First-principles data

r2SCAN predicts that CaY4N4 (space group I4/m) has a theoretical density of 4.96 g/cm^3, an E_hull (compound itself excluded from the hull) of 100 meV atom⁻¹, a crystal binding energy relative to isolated atoms of 5.83 eV atom⁻¹ and a total density of states (TDOS) at EF of 0.22 per eV per atom. r2SCAN+rVV10 gives BeWH4CO4 (space group F-43m) a theoretical density of 3.76 g/cm^3, an E_hull (compound itself excluded from the hull) of 46 meV atom⁻¹ and a crystal binding energy relative to isolated atoms of 5.17 eV atom⁻¹. r2SCAN predicts that AlCr2VO6 (space group R3) has a theoretical density of 4.87 g/cm^3, an E_hull (compound itself excluded from the hull) of 30 meV atom⁻¹ and a crystal binding energy relative to isolated atoms of 5.91 eV atom⁻¹. r2SCAN+rVV10 gives GaTi6VO16 (space group Pm) a theoretical density of 4.47 g/cm^3 and a crystal binding energy relative to isolated atoms of 6.56 eV atom⁻¹. r2SCAN+rVV10 predicts that GeSb2Te5 (space group Pnma) has a theoretical density of 5.32 g/cm^3 and a crystal binding energy relative to isolated atoms of 2.79 eV atom⁻¹. r2SCAN predicts that Ba4Zr3TeO12 (space group Im-3m) has a theoretical density of 6.25 g/cm^3, an E_hull (compound itself excluded from the hull) of 77 meV atom⁻¹ and a crystal binding energy relative to isolated atoms of 6.22 eV atom⁻¹. r2SCAN predicts that NaLiBa2B12Se2 (space group C2/m) has a theoretical density of 3.65 g/cm^3, an E_hull (compound itself excluded from the hull) of 81 meV atom⁻¹ and a crystal binding energy relative to isolated atoms of 5.39 eV atom⁻¹. r2SCAN+rVV10 predicts that Cd(OH)F (space group P-3m1) has a theoretical density of 5.47 g/cm^3, an E_hull (compound itself excluded from the hull) of 90 meV atom⁻¹ and a crystal binding energy relative to isolated atoms of 3.48 eV atom⁻¹.